Calculations on Heusler Ni2CuSn ([110] axis strained uniaxially by +2%) with r2SCAN meta-GGA yield a calculated energy band gap of 0.00 eV.
Calculations on full-Heusler ScCo2Sn with HSE12s yield a calculated energy band gap of 0.00 eV.
Calculations on trigonal CuNi7Sn8 [P-3m1] with r2SCAN meta-GGA yield a calculated energy band gap of 0.00 eV.
With HSE06 hybrid DFT, we obtain for rhombohedral silver aluminium diselenide (AgAlSe2) [R3m] a calculated energy band gap of 0.00 eV. Experimentally, AgAlSe2 (chalcopyrite, I-42d) has a band gap of 2.55 eV.
With DFT (PBEsol), we obtain for tetragonal TiRh4Al5 [P4/mmm] (biaxially strained by -1.5% in the (001) plane) a calculated energy band gap of 0.00 eV.
With r2SCAN meta-GGA, we obtain for Ti3Co2PdSi3 [Amm2] a calculated energy band gap of 0.00 eV.
With BEEF-vdW, we obtain for L11 PtCo [R-3m] a calculated energy band gap of 0.00 eV. Measurements on PtCo (phase not stated) find a band gap of 0 eV (metallic, no gap).
Calculations on monoclinic CoSnTe [P21/c] (lattice parameters set to RhSnTe values) with sX-LDA (remark: doubtful: the gap is so narrow that the bands may be crossed or inverted) yield a calculated energy band gap of 0.03 eV.
With MS-PBEl, we obtain for monoclinic BaSr2ZnTe4 [P2/m] a calculated energy band gap of 0.78 eV.
With HSE12, we obtain for UTcC2 [Pnma] (+1.5% shear strain between [001] and [100]) a calculated energy band gap of 0.00 eV.
With N12-SX, we obtain for tetragonal Cs3Ag2I [P4/mmm] ([100] axis strained uniaxially by +1.5%) a calculated energy band gap of 0.42 eV.
Calculations on C2H7N3O2 [P-1] with DFT-LDA yield a calculated energy band gap of 3.58 eV.
Calculations on hexagonal YZnAl [P63/mmc] (biaxially strained by -3.6% in the (0001) plane) with N12-SX yield a calculated energy band gap of 0.00 eV.
Calculations on tetragonal Zn2CdHgSe4 [I-42m] with HSE06 hybrid DFT yield a calculated energy band gap of 1.33 eV.
Calculations on ZrCoSi [Pnma] (-1.5% biaxial strain in the (100) plane) with r2SCAN+SOC yield a calculated energy band gap of 0.00 eV.
Calculations on monoclinic Sc2Ga4AlInO12 [C2] with HSE06 hybrid DFT yield a calculated energy band gap of 4.48 eV.
With rSCAN, we obtain for monoclinic Ba2SiTeSe3 [P21/m] a calculated energy band gap of 2.21 eV.
Calculations on beta-molybdenum digermanide ([110] axis strained uniaxially by +1.6%) with N12-SX yield a calculated energy band gap of 0.00 eV. Experiment gives unstrained MoGe2 (phase not stated) a band gap of 0 eV (metallic, no gap).
With HSEsol, we obtain for tetragonal Y2Co5As2 [P4/mmm] (lattice parameters set to Y2Co5P2 values) a calculated energy band gap of 0.00 eV.
Calculations on Ti2Cr2CN3 [Cmm2] (+0.5% uniaxial strain along [001]) with HSE06 hybrid DFT yield a calculated energy band gap of 0.00 eV.
Calculations on tetragonal Sr3SnHf2O9 [P4/mmm] (1.5 GPa) with TPSS yield a calculated energy band gap of 3.35 eV.
Calculations on hexagonal Sc3SnO2 [P63/mmc] (lattice parameters set to Sc3SnN2 values) with r2SCAN meta-GGA yield a calculated energy band gap of 0.00 eV.
Calculations on orthorhombic GaAlN2 [Pmm2] with DFT (PBEsol) yield a calculated energy band gap of 2.71 eV.
Calculations on monoclinic Ba2Mg4CoPt [Pm] with SOGGA11 yield a calculated energy band gap of 0.00 eV.